First-principles data

compound	space group	method	result
orthorhombic AlZnPd2Sr2	Ibam, orthorhombic	DFT-r2SCAN	quadrupole coupling size (Pd) 30.8 MHz; highest NQR line (Pd) 9.23 MHz; field gradient Vzz (Zn) -1.05 ×10²¹ V/m²; field gradient's asymmetry (Zn) 0.47; quadrupole coupling size (Zn) 3.10 MHz; highest NQR line (Zn) 0.894 MHz
Ag3I2Cl	P3m1	r2SCAN+rVV10	field gradient Vzz (Cl) -2.56 ×10²¹ V/m²; field gradient's asymmetry (Cl) 0.00; quadrupole coupling size (Cl) 5.05 MHz; highest NQR line (Cl) 2.53 MHz